Computed values

Q: What does WC give for the B2NP (11-20) surface [No. 160] (8.7 Å thick film)?
A: The electron affinity (EA) is 4.66 eV.

Q: What does RPBE give for the (11-20) surface of tin germanide (SnGe3) [No. 160] (6.4 Å thick hydrogen-passivated film)?
A: The electron affinity (EA) is 3.60 eV.

Task: estimate the PBE+D3(BJ) result for the Ga2NAs (11-20) surface [No. 156] (3.6 Å thick film).
Answer: electron affinity (EA) 3.08 eV

Q: What does PBE give for a (0001)-oriented slab of AlN (aluminum nitride) (t ≈ 15 Å, outermost Al atoms replaced with Ga)?
A: The electron affinity (EA) is 2.54 eV.